DFT results

Within r2SCAN, LiMnPt2Sn2 (space group P-4m2) is found to have a volume of 19.8 Å3/atom.
Li2MnBr2Cl2 (space group Pmm2) was studied in HSE06, where its volume equals 22.1 Å3/atom.